Computed values

Sb4Se3S3 [Pmc21], F on S's site, site 2b at 0.5 0.45 0.27 | DFT-HSE06 | (−1/+1) transition level above the valence band: 1.32 eV | (−1/+1) transition level below the conduction band: 0.17 eV
LaY15O24 [C2], (001) surface, ending in YO2 over O and, on the other side, ending in YO3 over 2 Y | DFT-r2SCAN | surface energy averaged over both terminations: 1.32 J m-2 | position of filled surface states above the valence band edge: 0.31 eV | empty surface state depth below EC: 0.64 eV | average tensile surface stress (τ11 + τ22)/2: 0.2 N/m
tetragonal CdZn4Se5 [I-4m2, tetragonal], substitutional Dy on the Cd site, in the growth that favours it most | r2SCAN with HSE06 band edges | defect formation energy at mid-gap: 0.75 eV
CuInSe2 [P-4m2], (001) surface, ending in half a plane of Cu over Se | r2SCAN+rVV10 | mean tensile surface stress (τ11 + τ22)/2: 0.2 N/m
baddeleyite (ZrO2), substitutional Al on the Zr site paired with substitutional N on the O site | DFT-HSE06 (remark: Al_Zr–N_O(+6) has rearranged away from the named sites; Al_Zr–N_O(+6) may not be converged; shallow levels aren't counted) | most positive stable net charge: 6 e
tetragonal Al2SbAs (1 0 1) surface [I-42d, tetragonal], a half-occupied layer of Al termination above Sb, from the bulk band edges | DFT-HSE06 | E_vac − E_VBM: 5.2 eV
trigonal Ca9Ge3N2 (10-10) surface [P-3m1, trigonal], a half-occupied layer of CaGe termination above 2 Ca | DFT-r2SCAN | E_surf: 0.8 J m-2
monoclinic Y6PtSe5 (0 1 0) surface [C2/m, monoclinic], Se termination above Se and 2 Y | DFT-r2SCAN | work function φ: 2.7 eV